First-principles data

a free-standing (001) slab of polar orthorhombic (Pca21) Hf₀.₅Zr₀.₅O₂ with 6 cation layers (c polar axis, Hf and Zr ordered in alternate planes, 1×2 lateral cell, 2 pairs of OH⁻ (positive face) and H⁺ (negative face), 2 In at Hf sites plus 1 O vacancy per 53 Å² cell, dopants in the innermost layers) was studied in PBEsol on r2SCAN+rVV10 geometries (remark: not checked against measurements; includes a rearrangement of a face), where its E_sol(In) per In, bixbyite In₂O₃ absorbed, monoclinic HfO₂ expelled equals 0.204 eV per In.

a substrate-free alpha-Al₂O₃ film (R-3c corundum) with (0001) orientation and 7 layers of cations ((hkl) relative to a 4.8 Å × 4.8 Å × 13.0 Å cell, 2 × 2 in-plane supercell, adsorbate-free, 1 In on Al sites per 78 Å² cell, dopants in the slab's central layers) was studied in LDA on r2SCAN+rVV10 geometries (remark: not checked against measurements), where its solution energy (taking up bixbyite In2O3 and giving off corundum) equals 1.220 eV per In and its absolute change on doping in the vacuum-level difference between the two faces equals 0.19 eV.